* Zr3IrRhAuZn3 [P3], neutral Zn vacancy, 27-atom cell, from the pure elements: DFT (LDA) (remark: doubtful: it includes the strain energy of another functional's geometry) formation energy 2.30 eV